Computed values

r2SCAN + SOC run on Ga2GeO4 (Ama2), holes in the valence band finished: maximum power factor per unit relaxation time (PF/τ) at room temperature = 14 ×10¹⁰ W/(m K² s), maximum power factor per unit relaxation time (PF/τ) at 600 K = 18 ×10¹⁰ W/(m K² s), maximum power factor per unit relaxation time (PF/τ) at 900 K = 20 ×10¹⁰ W/(m K² s)